rVV10 gives Zr2SSeTe2 [P3m1] (remark: without LO-TO splitting) a highest zone-center phonon of 292 cm-1. PET-MAD-S 1.6 (machine-learned potential) predicts that InLa$_{2}$Zn$_{3}$Al$_{4}$ [No. 115] (remark: without LO-TO splitting) has a highest zone-center phonon of 310 cm-1. DFT-PBEsol gives Hf$_{2}$PdNi$_{3}$Al$_{2}$ [No. 115] (remark: without LO-TO splitting) a highest zone-center phonon of 292 cm-1. DFT (r2SCAN) gives Ca2HfNbSb4 [P2/m] (remark: without LO-TO splitting) a highest zone-center phonon of 207 cm-1. PET-OMAD-S+D3(BJ) (machine-learned potential) predicts that KMgAgTe2 [I-4m2] (remark: without LO-TO splitting) has a highest zone-center phonon of 268 cm-1. DFT-PBEsol predicts that Cs2H6GeO6 [R-3] (remark: without LO-TO splitting) has a highest zone-center phonon of 3527 cm-1. DFT (r2SCAN) gives Co$_{2}$RhNi$_{3}$Mg$_{6}$ [No. 71] (remark: without LO-TO splitting) a highest zone-center phonon of 347 cm-1. DFT (r2SCAN) predicts that Li$_{2}$TlSbO$_{4}$ [No. 121] (remark: without LO-TO splitting) has a highest zone-center phonon of 704 cm-1. rVV10 predicts that Sn$_{2}$SiS$_{2}$Se$_{4}$ [No. 156] (pressurized to 2 GPa) (remark: without LO-TO splitting) has a highest zone-center phonon of 420 cm-1. hybrid DFT (HSE06) predicts that Zr$_{2}$RuIn [No. 123] (remark: without LO-TO splitting) has a highest zone-center phonon of 214 cm-1. PET-MAD-S 1.6+D3(BJ) (machine-learned potential) predicts that CdSnSb2 [I-42d] (+2.4% biaxial strain in the (100) plane) (remark: without LO-TO splitting) has a highest zone-center phonon of 182 cm-1. rVV10 predicts that PtSSe [No. 156] (remark: without LO-TO splitting) has a highest zone-center phonon of 302 cm-1. DFT (r2SCAN) gives SnFe$_{3}$Ge$_{2}$ [No. 191] (under uniaxial strain of -1% in the [11$\bar{2}$0] direction) (remark: without LO-TO splitting) a highest zone-center phonon of 309 cm-1. DFT-PBEsol gives Zr$_{2}$VCN [No. 5] (remark: without LO-TO splitting) a highest zone-center phonon of 644 cm-1. hybrid DFT (HSE06) gives Ru$_{2}$AlSi$_{2}$ [No. 164] (at the lattice parameters of Co$_{2}$AlSi$_{2}$) (remark: without LO-TO splitting) a highest zone-center phonon of 557 cm-1. PET-OMAD-S (machine-learned potential) predicts that RbMgSbI$_{6}$ [No. 149] (remark: without LO-TO splitting) has a highest zone-center phonon of 212 cm-1. DFT (r2SCAN) predicts that Na3LiSr2O4 [Cm] (+1% biaxial strain in the (100) plane) (remark: without LO-TO splitting) has a highest zone-center phonon of 468 cm-1. DFT-PBEsol predicts that CdMg$_{4}$S$_{4}$Se [No. 119] (remark: without LO-TO splitting) has a highest zone-center phonon of 391 cm-1. DFT-PBEsol predicts that Zn$_{5}$S$_{4}$Se [No. 8] (remark: without LO-TO splitting) has a highest zone-center phonon of 332 cm-1. DFT-PBEsol gives Hg$_{2}$SSe [No. 25] (remark: without LO-TO splitting) a highest zone-center phonon of 253 cm-1. SevenNet-l3i5 (machine-learned potential) gives Ca$_{6}$Ge$_{2}$O [No. 225] (at the lattice parameters of Ca$_{6}$Sn$_{2}$O) (remark: without LO-TO splitting) a highest zone-center phonon of 269 cm-1. DFT (r2SCAN) gives LaLuO3 [Pnma] (remark: without LO-TO splitting) a highest zone-center phonon of 634 cm-1. DFT (r2SCAN) predicts that Cs$_{4}$STe [No. 166] (remark: without LO-TO splitting) has a highest zone-center phonon of 150 cm-1. DFT (r2SCAN) predicts that AgF2H [P63/mmc] (+1.5% shear strain between [1-100] and [0001]) (remark: without LO-TO splitting) has a highest zone-center phonon of 2022 cm-1. DFT (r2SCAN) gives Na$_{2}$ZnO$_{2}$ [No. 166] (at the lattice parameters of Na$_{2}$NiO$_{2}$) (remark: without LO-TO splitting) a highest zone-center phonon of 444 cm-1. DFT (r2SCAN) predicts that In$_{3}$Al$_{3}$P$_{2}$Sb$_{4}$ [No. 156] (remark: without LO-TO splitting) has a highest zone-center phonon of 418 cm-1. HISS predicts that SrAg$_{2}$PbS$_{4}$ [No. 121] (remark: doubtful: the cells may differ in a second way, such as a distortion that only some of them made, so their differences needn't come from the stated change; without LO-TO splitting) has a highest zone-center phonon of 325 cm-1. DFT (r2SCAN) predicts that RbBiSTe [No. 160] (remark: without LO-TO splitting) has a highest zone-center phonon of 206 cm-1. DFT-PBEsol predicts that Ni$_{3}$In$_{2}$Sb [No. 191] (remark: without LO-TO splitting) has a highest zone-center phonon of 256 cm-1. DFT (r2SCAN) gives In$_{2}$Al$_{2}$P$_{3}$Sb [No. 160] (at the lattice parameters of Ga$_{2}$Al$_{2}$P$_{3}$Sb) (remark: without LO-TO splitting) a highest zone-center phonon of 490 cm-1. rVV10 predicts that NbWS$_{2}$Te$_{2}$ [No. 187] (at the lattice parameters of TiWS$_{2}$Te$_{2}$) (remark: without LO-TO splitting) has a highest zone-center phonon of 352 cm-1. DFT (r2SCAN) predicts that Ga$_{5}$AlAs$_{2}$Sb$_{4}$ [No. 156] (at the lattice parameters of Ga$_{5}$AlP$_{2}$Sb$_{4}$) (remark: without LO-TO splitting) has a highest zone-center phonon of 347 cm-1.